DFT results

With DFT-PBEsol, we obtain for Ba2CN2Cl2 (C2/m) a mean distance from the Ba site to its 3 nearest neighbours of 2.753 Å.